Calculated properties

Q: What does HSE06 give for an O atom (bonded to 1 H at 0.98 Å, 1 In at 2.06 Å and 1 Ga at 2.12 Å; bonded to the added H; 1.6 Å into the amorphous InGaZnO4 from the interface) at a Ga vacancy with added H (charge +2; spin moment 2 μB; 2.2 Å into the amorphous InGaZnO4 from the interface) in a stack of bilayer model 2 of a-SiO$_2$ on top of a-InGaZnO$_4$ (remark: one small model of the interface; includes a wider rearrangement of the stack; atoms move off their sites)?
A: The intrinsic-atomic-orbital (IAO) charge of O (ground state) is -0.79 e.